Simulation summary

molybdenum (space group Im-3m), brittle cleavage along a (100) sheet of In solutes occupying Mo lattice sites, Γ_In = 2.52 nm⁻² (1 per 4 primitive 2D cells), cell charge q = 0, cleaved between atomic planes spaced by 1.58 Å by RPBE on rescaled r²SCAN geometries (remark: not checked against measurements; may be of another magnetic state) → change in the rigid work of separation per In atom (from the pure crystal's) -2.67 eV, peak traction (in rigid separation, estimated at r2SCAN's peak opening) 32.0 GPa, relative change in the peak traction (from the pure crystal's, estimated at r2SCAN's peak opening) -13.9 %
Ru (space group P63/mmc), cleavage through a sheet of In on Ru sites in the (0001) plane, 3.95 In per nm² or 1 per 4 primitive cells of the plane, neutral cell, cut between atomic planes 2.13 Å apart by RPBE on rescaled r²SCAN geometries (remark: not checked against measurements; may be of another magnetic state) → change in the rigid work of separation per In atom (from the pure crystal's) -1.68 eV, peak traction (in rigid separation, estimated at r2SCAN's peak opening) 28.5 GPa, relative change in the peak traction (from the pure crystal's, estimated at r2SCAN's peak opening) -18.3 %